Computed values

| Compound | Space group | System | Method | Remark | Result |
|---|---|---|---|---|---|
| V_OH defect (one H inside an O vacancy) in a-In-Ga-Zn-O with In:Ga:Zn = 3:1:1 | - | 19 potential electron traps sampled, Fermi level at the conduction band bottom | HSE06 (relaxed in HSE06) | a learned potential made the glass; not checked against measurements | share of sites whose stable charge is +1 100 % |
| cubic BAs | No. 216 | interstitial Ru (Ruᵢ), Δμ_i = 0 for all elements, relative to the elemental phases | rev-vdW-DF2 with HSE06 band edges | a lower state may be missing; not checked against measurements | formation energy with Fermi level in mid gap 5.11 eV; most stable charge with Fermi level in mid gap 0.00 e |
| GaAs | No. 216 | Mg_Ga at the Ga core of the Lomer edge dislocation, Burgers vector 1/2⟨110⟩, line along ⟨110⟩, glide plane (001), core structure: 5/7 ring, one defect per 16.0 Å of line | HSE06 on r2SCAN geometries | not checked against measurements; the crystal between the cell's cores is strongly sheared | most stable charge state (at the core, Fermi level 47% of the way up the gap) -1 e; most stable charge state (in the bulk, Fermi level 47% of the way up the gap) -1 e |
| TiN(100) + 11.2 Cl/nm² (adsorbed on the bare surface) | - | removal of one surface atom as TiCl(g), periodic surface cell, 0.71 nm² in area | RPBE//r2SCAN+rVV10 | not checked against measurements; a rebuilt layer, which a real surface needn't reach; an upper bound | removal energy (at the easiest site found, with any ligands taken from the surface) 5.77 eV |
| (101)-oriented SiO₂ in the alpha-cristobalite phase with 4.9 surface Cl atoms per nm² | - | etch step (*O)3SiCl + HF(g) → (*O)3SiF + HCl(g) (HF replacing Cl), simulation box with 1.63 nm² in-plane area | r2SCAN+rVV10 | - | highest occupied level of the slab (after the step, with any gaseous product gone, relative to vacuum) -8.61 eV; lowest unoccupied level of the slab (after the step, with any gaseous product gone, relative to vacuum) -1.83 eV; change in the cell's outward dipole (after the step, with any gaseous product gone, from the surface before the step) -0.05 e Å |
| Y,Sc-codoped polar orthorhombic (Pca2_1) ZrO₂ with Y on 6.25% and Sc on 6.25% of the cation sites and compensating vacancies on 3.12% of the O sites | - | unstressed, disorder represented by a single Zr₂₈Y₂Sc₂O₆₂ quasirandom cell | HSE06 hybrid DFT | not checked against measurements; a more distorted form of the stress-free polar phase is lower | calculated band gap (counting any defect levels) 5.18 eV |
| H-terminated Si(111) with one H per top-layer Si atom | - | etch step Br2(g) → Br (on a further H) + Br (on a further Si), with the surface's Si-Si and Si-H parted, which frees HBr (the first reaction of Br2 near the Si-Si back bond of (*Si)2SiBr2; once the site has reacted with 1 HBr), periodic surface cell, 1.15 nm² in area | r2SCAN+rVV10 | - | zero-point correction to the activation barrier (from the adsorbed state) 0.00 eV; zero-point correction to the transition-state energy (relative to the separated reactants) 0.01 eV; zero-point correction to the adsorption energy before reaction 0.01 eV; zero-point correction to the reaction energy (from the separated reactants to the product) -0.05 eV |
| gaseous MnBr3 | - | name: manganese tribromide | ωB97M-V//ωB97X-D3(BJ) | not checked against measurements | adiabatic ionization energy (the cation is rearranged) 9.37 eV; vertical electron affinity 4.23 eV; adiabatic electron affinity 4.84 eV; anion vertical detachment energy 5.21 eV |
| N occupying the oxygen site in a-InGaZnO₄ | - | on O site, pre-defect bond distances to Zn/In/In = 1.96/2.03/2.08 Å | HISS | a learned potential made the glass; not checked against measurements, and a related check on crystals missed; one site in one model | reaction energy of filling the O vacancy (negative if favourable) (from ½N2, charge 0 when empty and -1 when filled, Fermi level at the conduction band minimum) 0.68 eV; reaction energy of filling the O vacancy (negative if favourable) (from ½N2, charge +2 when empty and -1 when filled, Fermi level at the conduction band minimum) -0.09 eV |
| neutral aqueous hydrolysis of Ga(OH)₂(H₂O)–PH₂ (a cluster mimicking GaP) at the Ga–P bond | - | model with 2 extra explicit waters, bond hydrolysis in pure water | LC-ωPBE-D3(BJ)/SMD//B3LYP-D4 | this method missed its lab check; includes the metal's uptake of water; the metal may hold too few waters | Gibbs energy of the reactant complex relative to the separated reactants (25 °C) -1.1 kJ/mol; Gibbs energy of the first transition state relative to the separated reactants (H transfer, 25 °C) 55.0 kJ/mol; Gibbs energy of the intermediate relative to the separated reactants (with the bond whole and no new group other than water on the metal, 25 °C) 13.5 kJ/mol; Gibbs energy of the product complex relative to the separated reactants (25 °C) -7.0 kJ/mol |
| gaseous GaBr3(py) | - | name: tribromo(pyridine)gallium | binary-encounter-Bethe (BEB) theory on Hartree-Fock orbitals with an ωB97M-V threshold | not checked against measurements | total electron-impact ionization cross section at 10 eV 0.0427 Å²; total electron-impact ionization cross section at 12 eV 1.26 Å²; total electron-impact ionization cross section at 15 eV 4.93 Å²; total electron-impact ionization cross section at 20 eV 10.6 Å²; total electron-impact ionization cross section at 30 eV 18.3 Å²; total electron-impact ionization cross section at 50 eV 24.4 Å² |
| TaN–monoclinic HfO₂–TaN junction with all three layers (001)-oriented | - | model's 34 Hf atoms bonded to seven O in the monoclinic HfO2(001) in a stack | PBEsol on r2SCAN geometries | atoms' shifts narrowly missed their lab check; one small model of the interface; the stack has a lower, rebuilt form; the shift's zero is unsure by a few tenths of an eV; the frozen core made Hf's shifts 21% too large in test molecules | mean initial-state Hf 4f binding-energy shift (relative to the mean line 3 to 5.5 Å from the metal in the monoclinic HfO2(001)) 0.20 eV; lowest initial-state Hf 4f binding-energy shift (relative to the mean line 3 to 5.5 Å from the metal in the monoclinic HfO2(001)) 0.03 eV; highest initial-state Hf 4f binding-energy shift (relative to the mean line 3 to 5.5 Å from the metal in the monoclinic HfO2(001)) 0.47 eV |
| the gas-phase reaction ZnH(tBu) → Zn + isobutane | - | - | PBE0-D3(BJ) | not checked against measurements | reaction enthalpy at 298 K -58.4 kJ/mol; reaction entropy at 298 K and 1 bar 111 J/(mol K) |
| Langmuir–Hinshelwood step Al(N(CH₃)₂)* + H* → Al* + HN(CH₃)₂* on RhAl(110) (Al/Rh termination) | - | - | harmonic transition-state theory on r2SCAN+rVV10//rev-vdW-DF2 | the same calculation in rev-vdW-DF2 missed its lab check on barriers; the saddle is only one stage's, and another may be higher; DFT didn't follow the whole path | log10 of the forward rate constant in s⁻¹ (200 °C, per site at unit coverages) -1.6; log10 of the forward rate constant in s⁻¹ (300 °C, per site at unit coverages) 0.8; log10 of the forward rate constant in s⁻¹ (400 °C, per site at unit coverages) 2.5; log10 of the backward rate constant in s⁻¹ (300 °C, per site at unit coverages) 10.8 |
| Ga dangling bond (backed by three N) with Si in place of the Ga near the interface of Al2SiO5 on GaN(0001) | - | 0.8 Å into the GaN from its (0001) gallium-face interface with Al₂SiO₅ (interface 1) | HSE06 hybrid DFT | one site in one model | net spin moment (charge state +2) 0.00 μB; length of the Si atom's shortest bond, to N (charge state +2) 1.699 Å; intrinsic atomic orbital (IAO) charge of the Si atom (charge state +2) 1.49 e |
| CH2C(O)O adsorbed on Co(0001) | - | - | r2SCAN+rVV10//rev-vdW-DF2 | the same calculation in rev-vdW-DF2 missed its lab check | formation energy (against CH4(g), H2O(g) and H2(g)) 2.38 eV |
| gas-phase dissociative ionization e⁻ + SnMe2(tBu) → SnMe2⁺ + tBu + 2 e⁻ | - | - | r2SCAN-D4//ωB97X-D3(BJ) | not checked against measurements | thermochemical threshold energy at 0 K 8.72 eV |
| gas-phase ligand exchange between InF₃ and Al(C₂H₅)₃ to form In(C₂H₅)F₂ and Al(C₂H₅)₂F | - | - | ωB97X-D3(BJ) | - | reaction entropy at 298 K and 1 bar 18.6 J/(mol K); zero-point contribution to the reaction enthalpy 4.3 kJ/mol |
| Co(CO)₃(NO) on unpassivated, bare Ir(111) | - | undissociated, 0.98 molecules/nm² | r2SCAN+rVV10 | this method missed its lab check; at best metastable, as a reacted form is lower in r2SCAN+rVV10 | adsorption energy (negative if bound) -3.69 eV |
| bare Cu(111) | - | reaction Ru(EtCp)2 → C14H17Ru* + H* (by C-H scission; Ru(EtCp)2 = bis(ethylcyclopentadienyl)ruthenium) at a full inhibitor layer of pyridine (bound by pyridine → C5H4N* + ½ H2; 4.7 per nm²), 1.48 nm² cell | r2SCAN+rVV10 | not checked against measurements; the inhibitors move aside, over an unknown barrier | transition-state energy (relative to the separated reactants) 1.96 eV; activation barrier (from the adsorbed state) 2.59 eV; shift of the transition-state energy by the inhibitor (inhibited less uninhibited surface, each at its best site) 2.01 eV; reaction energy (from the separated reactants to the adsorbed products) 1.51 eV |
| a shorted capacitor of wurtzite Al0.67Sc0.33N (0001) between Pt(111) electrodes | - | 8 cation planes thick, ordered alloy with zigzag chains of the rarer cation, fcc Pt strained to fit the film, abrupt single-domain model, with Si in place of all the outermost cations at its top interface, polarized away from the top interface, at the interface that the polarization points toward | r2SCAN+rVV10 | not checked against measurements | areal density of contacts from the film's Al to the electrode's Pt 7.2 per nm²; shortest length of contacts from the film's Al to the electrode's Pt 2.53 Å; mean length of contacts from the film's Al to the electrode's Pt 2.53 Å; areal density of contacts from the film's Sc to the electrode's Pt 14.5 per nm²; shortest length of contacts from the film's Sc to the electrode's Pt 2.69 Å; mean length of contacts from the film's Sc to the electrode's Pt 3.13 Å |
| the gas-phase dissociative ionization e⁻ + HfCpH → HfH⁺ + Cp + 2 e⁻ | - | - | r2SCAN-D4//ωB97X-D3(BJ) | not checked against measurements; a ground state's spin is unsure; a structure keeps a stray imaginary mode | thermochemical threshold energy at 0 K 11.33 eV |
| antiparallel bilayer PtSe₂ with AbC AcB stacking | - | compressive normal stress of 4 GPa across the layers, letters run bottom to top, capital letters denote anions | DFT-LDA | not checked against measurements | interlayer spacing between the facing atomic planes 2.384 Å; electrostatic potential step (vacuum above minus below) 138.7 mV; interlayer shear mode of rigid layers 27.7 cm-1; interlayer breathing mode of rigid layers 49.2 cm-1; mean electrostatic potential at the upper layer's atoms minus the lower's 122.0 mV |
| Mo | Im-3m | free-standing 0.75 nm diameter [100] nanowire, 9 atoms per repeat, 300 K, current along the wire | r2SCAN meta-GGA | not checked against measurements; magnetic here, unlike the bulk, perhaps spuriously; functionals differ widely on its moments; another spin state competes | ballistic conductance 10.9 G₀; ballistic conductance per cross-sectional area 1.89 ×10¹⁵ S/m²; ratio to the bulk's ballistic conductance per area 1.53; ratio to the bulk's conductivity (at the same constant relaxation time) 1.16; share of the ballistic conductance in the majority spin channel 51 % |